DFT results

Task: estimate the DFT (r2SCAN) result for Ca₂Mn₃Ni₃Al₂B₂ (#183).
Answer: volume 14.2 Å³ per atom

Task: estimate the r2SCAN+rVV10 result for ThCu₅Sb₂ (#11) (treated as non-magnetic).
Answer: volume 17.6 Å³ per atom

Task: estimate the DFT (r2SCAN) result for YGa3Ge (P21/m).
Answer: volume 20.6 Å³ per atom

Q: What does DFT (r2SCAN) give for ZnInSnSb₃ (#156)?
A: The volume is 33.0 Å³ per atom.

Task: estimate the DFT (r2SCAN) result for ZnPdScF₇ (#2).
Answer: volume 12.1 Å³ per atom

Task: estimate the DFT (r2SCAN) result for Ni₄Si₃ (#26).
Answer: volume 11.4 Å³ per atom

Task: estimate the DFT (r2SCAN) result for Zr5Se4 (I4/m).
Answer: volume 22.2 Å³ per atom

Task: estimate the DFT (r2SCAN) result for Ti₂B₂O₇ (#12).
Answer: volume 8.9 Å³ per atom